{"formula": "PtGe₂P₂", "sg": "P2₁/c, monoclinic", "xc": "r²SCAN", "formation energy from the elements [eV per atom]": -0.30}